r2SCAN gives FeTlNa$_{5}$O$_{4}$ [Cc] a largest atomic spin magnetic moment of 3.490 Bohr magnetons.